Q: What does DFT-HSE06 give for monoclinic Ca₂Cu₄S₃Se in Cm, no. 8?
A: The energy of formation is -1.10 eV per atom.

Task: estimate the DFT (LDA) result for monoclinic Br₂ClI₃K₂Zr in Cm, no. 8.
Answer: energy of formation -1.82 eV per atom

Q: What does DFT-r2SCAN give for orthorhombic As₃GaIn₄N₂ in Imm2, no. 44?
A: The energy of formation is -0.19 eV per atom.

Task: estimate the MS-B86bl result for tetragonal IrSiSr in P4/nmm, no. 129.
Answer: energy of formation -0.68 eV per atom

Q: What does DFT-HSE06 give for TaAs2 in P4/nmm (remark: doubtful: it includes the strain energy of another functional's geometry)?
A: The energy of formation is -0.32 eV per atom.

Q: What does MACE-MPA-0 (machine-learned potential) give for TmBi2S4Br in P4/mmm?
A: The energy of formation is -0.92 eV per atom.

Task: estimate the SevenNet-l3i5 (machine-learned potential) result for Zn6SnO8 in Fm-3m.
Answer: energy of formation -1.33 eV per atom

Q: What does SOGGA11 give for monoclinic CdMgSSe₂Zn in Cc, no. 9?
A: The energy of formation is -0.81 eV per atom.

Task: estimate the DFT-r2SCAN result for tetragonal CsAlO₂ (caesium aluminate) in I4₁/amd, no. 141.
Answer: energy of formation -2.82 eV per atom

Task: estimate the DFT-r2SCAN result for Hf4Ni4AlGaSb2 in I-4.
Answer: energy of formation -0.71 eV per atom

Task: estimate the DFT-PBEsol result for monoclinic HfY₄Zn₆Zr in C2/m, no. 12.
Answer: energy of formation -0.27 eV per atom

Q: What does DFT-r2SCAN give for Mg4S2SeTe in C2/m?
A: The energy of formation is -1.40 eV per atom.